DFT results

* YNi2Zn in Pmma, (001) slab, 19.6 Å film: DFT-r2SCAN surface energy γ 0.98 J m⁻²
* Mn4RhCo3 in I4/mmm, (100) slab, 10.1 Å film: r2SCAN+rVV10 surface energy γ 2.60 J m⁻²
* Sc2Ti2CBi2 in I4/mmm, (001) surface, 7.4 Å film: DFT-r2SCAN surface energy γ 0.52 J m⁻²
* BaNiSn2 in R-3m, (11-20) slab, 6.5 Å film: DFT-r2SCAN surface energy γ 0.68 J m⁻²
* NaICl2 in P6_3/mmc, (10-10) slab, 7.6 Å film: PET-OMAD-S (machine-learned potential) surface energy γ 0.06 J m⁻²
* LuAu4 in I4/m, (100) slab, 9.9 Å film: WC (remark: doubtful: it includes the strain energy of another functional's geometry) surface energy γ 1.54 J m⁻²
* Sr2NH in R-3m, (11-20) slab, 13.2 Å film: DFT-HSE06 surface energy γ 0.94 J m⁻²
* ScCuOS in P4/nmm, (101) surface, 16.5 Å film: DFT-r2SCAN surface energy γ 0.33 J m⁻²
* BaPdInSn2 in I4mm, (100) slab, 4.8 Å film: r2SCAN+SOC (remark: doubtful: it includes the strain energy of another functional's geometry) surface energy γ 0.67 J m⁻²
* orthorhombic YAlO3, (001) slab, 7.7 Å film: DFT-r2SCAN surface energy γ 1.69 J m⁻²
* Ca2PtAu in P21/m, (110) surface, 10.2 Å film: optB88-vdW (remark: doubtful: it includes the strain energy of another functional's geometry) surface energy γ 1.18 J m⁻²
* Ti6RuCu5 in Cmm2, (010) slab, 19.6 Å film: DFT-r2SCAN surface energy γ 1.84 J m⁻²
* InSn in Pmmn, (001) slab, 20.1 Å film: DFT-PBEsol surface energy γ 0.46 J m⁻²
* LaZnPO in P4/nmm, (101) slab, 10.9 Å film: DFT-HSE06 surface energy γ 0.83 J m⁻²
* LaScC in Pmmn, (010) slab, 18.3 Å film: vdW-DF3-opt1 (remark: doubtful: it includes the strain energy of another functional's geometry) surface energy γ 1.02 J m⁻²
* V3Au2 in I4/mmm, (110) slab, 8.6 Å film: DFT-r2SCAN surface energy γ 1.81 J m⁻²